DFT results

r²SCAN+rVV10 run on NTe in #63, started as Cmcm finished: unit-cell parameter a = 3.359 Å, b lattice parameter = 10.62 Å, mass density = 6.249 g cm⁻³
PBEsol run on ScSiGeTaO8 in #119, +1.6% biaxial strain in the (001) plane finished: calculated lowest direct band-gap energy E_dir = 4.012 eV
PBEsol run on Y3MnAl3SiGe in #174, spins alternating (10-10) planes finished: near-Fermi-level density of states (DOS, window half-width ≈ 0.4 eV) = 0.526 states/eV per atom, maximum site-projected spin moment = 2.039 Bohr magnetons, ΔE vs. FM start = 3.34 meV per Mn atom
LDA run on Sr3In2O4Te2 in #166 finished: near-Fermi-level density of states (DOS, window half-width ≈ 0.4 eV) = 0.255 states/eV per atom
optB88-vdW+SOC run on PtCu5 in #10 finished: near-Fermi-level density of states (DOS, window half-width ≈ 0.2 eV) = 0.318 states/eV per atom
LDA run on Hf5Mn4Cu in #123 finished: near-Fermi-level density of states (DOS, window half-width ≈ 0.2 eV) = 1.105 states/eV per atom, degree of spin polarisation around EF = -18.72 %, shear modulus (VRH average) = 53.73 GPa, Young's modulus (Voigt–Reuss–Hill average) = 146.1 GPa, C11 = 295.9 GPa, C12 = 105.8 GPa
PBEsol run on stishovite (silicon(IV) oxide) finished: enthalpy of formation = -2.8 eV/atom [lab value: formation enthalpy -874.4 kJ/mol (stishovite, 298 K)]
PBEsol run on Nb2Ti3V4 in #164, +2% biaxial strain in the (0001) plane, other dimensions held finished: near-Fermi-level density of states (DOS, window half-width ≈ 0.2 eV) = 1.263 states/eV per atom, energy relative to the unstrained structure = 11.92 meV/atom, avg. in-plane stress (+ = tension) = 5.996 GPa
r2SCAN run on Ir3NiGa2 in #164 finished: near-Fermi-level density of states (DOS, window half-width ≈ 0.2 eV) = 0.774 states/eV per atom
PBEsol run on Na4ZnSb2 in R-3m finished: cell volume per atom = 32 Å^3/atom
r2SCAN run on Li2AgIn in #216 finished: near-Fermi-level density of states (DOS, window half-width ≈ 0.2 eV) = 0.309 states/eV per atom, avg. Fermi velocity vF = 10.83 10⁵ m/s
PBEsol run on MgZn2Se3 in #119 finished: conduction-band effective mass = 0.12 m_e